With r²SCAN+rVV10, we obtain for SnIn₂SrCl₆ in R3 a computed smallest same-k valence-to-conduction gap with SOC of 2.94 eV.
Calculations on Cs₂SrTe₂O₆ in R3̄m with DFT (r2SCAN) yield a computed smallest same-k valence-to-conduction gap with SOC of 4.13 eV.
Calculations on ZrGaTlCl₆ in P3̄1c with r²SCAN+rVV10 yield a computed smallest same-k valence-to-conduction gap with SOC of 2.77 eV.
Calculations on Zr₂PbBa₃O₉ in P3̄m1 with DFT (r2SCAN) yield a computed smallest same-k valence-to-conduction gap with SOC of 3.63 eV.
With DFT (r2SCAN), we obtain for BiAsO₃ in P2₁/c a computed smallest same-k valence-to-conduction gap with SOC of 2.47 eV.
Calculations on Pb₂SrRb₂S₄ in C2/m with r²SCAN+rVV10 yield a computed smallest same-k valence-to-conduction gap with SOC of 1.48 eV.
With DFT (r2SCAN), we obtain for SrGeWO₆ in P312 a computed smallest same-k valence-to-conduction gap with SOC of 3.03 eV.
With r²SCAN+rVV10, we obtain for ZrPbK₂Te₄ in P2/m a computed smallest same-k valence-to-conduction gap with SOC of 0.40 eV.